Within PET-MAD-S 1.6 (machine-learned potential), hexagonal ordered YAs0.5Sb0.5 [P6_3/mmc, No. 194] (remark: without LO-TO splitting) is found to have a highest zone-center phonon of 202 cm⁻¹.